Simulation summary

According to PBEsol+D3(BJ), the (001) CaMgS2 surface [Cmcm] (16.4 Å film) has a conduction band minimum below the vacuum level of 2.11 eV.
According to r²SCAN, the (010) ordered GaP0.2As0.4Sb0.4 surface [Cm] (6.1 Å film) has a conduction band minimum below the vacuum level of 4.72 eV.
At the r²SCAN level, a slab model of the (11-20) surface of ordered Cs0.8K0.2H (about 9 Å thick (on the ordered crystal's own axes), with Li for the outermost Cs) shows a conduction band minimum below the vacuum level of 0.59 eV.
At the LDA level, a two-dimensional crystal of CoSI [C2/m] (2 layers) shows a conduction band minimum below the vacuum level of 4.86 eV.
According to PBEsol, the (010) surface of Ba2GeO2S2 [P21/m] (15.3 Å film) has a conduction band minimum below the vacuum level of 2.78 eV.
According to r²SCAN, the (10-10) surface of IrAlF6 [R-3] (4.3 Å film) has a conduction band minimum below the vacuum level of 6.39 eV.
At the r²SCAN level, the (110) LaBiO2Se surface [P21/m] (10.3 Å film) shows a conduction band minimum below the vacuum level of 2.88 eV.
At the HSE06+D3 level, a two-dimensional crystal of Bi2In3SbTe9 [Cm] (2 layers) (remark: doubtful) shows a conduction band minimum below the vacuum level of 5.00 eV.
According to r²SCAN, the (110) surface of CsHgBrI2 [P21/m] (10.2 Å film) has a conduction band minimum below the vacuum level of 3.85 eV.
At the LDA level, a (010)-oriented surface of barium orthosilicate (Ba2SiO4) [P21/m] (14.2 Å film) shows a conduction band minimum below the vacuum level of 2.08 eV.
According to WC, the (110) CaY2Se4 surface [Imma] (14.5 Å film) has a conduction band minimum below the vacuum level of 3.77 eV.
According to r²SCAN, the (0001) AcAt3 surface [P63/m] (9.8 Å film) has a conduction band minimum below the vacuum level of 2.71 eV.
According to r²SCAN, the (010) Na5InO4 surface [Pmmn] (3.8 Å film) has a conduction band minimum below the vacuum level of 2.37 eV.
At the r2SCAN+D3(BJ) level, the (010) ordered Cd0.8Zn0.2S0.8Se0.2 surface [Imm2] (6.1 Å film) shows a conduction band minimum below the vacuum level of 3.92 eV.
At the r2SCAN+rVV10 level, the (010) Ag2MnCr2S6 surface [C2/m] (15.4 Å film) shows a conduction band minimum below the vacuum level of 4.99 eV.
According to PBEsol, a (10-10)-oriented surface of strontium nickelate (SrNiO3) [P63mc] (4.6 Å film) has a conduction band minimum below the vacuum level of 2.92 eV.
According to r²SCAN, the (010) surface of GaAlN2 [Pna21] (6.3 Å film) has a conduction band minimum below the vacuum level of 3.29 eV.
According to HSE06, neutral antisite Se on the Hf sublattice (Se_{Hf}) (next to 2 S and 4 Se) in a sheet of HfSSe (36-atom cell) has a conduction band minimum below the vacuum level of 4.79 eV.
According to r2SCAN+D3(BJ), the (11-20) HgZn2S2Se surface [R3m] (9.8 Å film) has a conduction band minimum below the vacuum level of 4.10 eV.
At the r2SCAN+rVV10 level, the (100) Sr2MnO3Cl surface [P4/nmm] (7.7 Å film) shows a conduction band minimum below the vacuum level of 3.20 eV.
At the PBEsol level, a two-dimensional crystal of WSSe [Pmma] (4 layers) shows a conduction band minimum below the vacuum level of 3.98 eV.
According to HISS+SOC, the (110) surface of NaRaIrH6 [F-43m] (11.2 Å film) has a conduction band minimum below the vacuum level of 1.08 eV.
At the HISS level, a two-dimensional crystal of Sn4PtS9Se [Cm] (1 layer) (remark: doubtful) shows a conduction band minimum below the vacuum level of 4.74 eV.
At the r2SCAN+D3(BJ)-ATM level, the (010) ordered Rb0.5K0.5C surface [Pnma] (8.6 Å film) shows a conduction band minimum below the vacuum level of 0.51 eV.
At the HSE06 level, the (010) ordered PbS0.2Te0.8 surface [C2/m] (9.0 Å film) shows a conduction band minimum below the vacuum level of 3.55 eV.
At the TM level, a slab model of the (10-10) surface of MgCd3Zn2S6 (about 12 Å thick ({11-20} on the underlying hexagonal axes), with Se for the outermost S) shows a conduction band minimum below the vacuum level of 3.86 eV.
According to r²SCAN, the (100) ordered In0.75Ga0.25P surface [I-42m] (8.7 Å film) has a conduction band minimum below the vacuum level of 4.24 eV.
According to HSE06+D3(BJ), a sheet of WMo2S6 [Cm] (1 layer) has a conduction band minimum below the vacuum level of 4.18 eV.
At the HSE06 level, the (100) Ca2SnTe3 surface [Immm] (8.9 Å film) shows a conduction band minimum below the vacuum level of 2.85 eV.
At the PBEsol level, a two-dimensional crystal of GeAsSe shows a conduction band minimum below the vacuum level of 4.24 eV.
According to GAM, the (010) RbLiCd3O4 surface [Cm] (5.5 Å film) has a conduction band minimum below the vacuum level of 3.58 eV.
At the MS-B86bl level, a two-dimensional crystal of silicon monosulfide (SiS) [Cmc21] (4 layers) (remark: doubtful: the cells may differ in a second way, such as a distortion that only some of them made, so their differences needn't come from the stated change) shows a conduction band minimum below the vacuum level of 4.42 eV.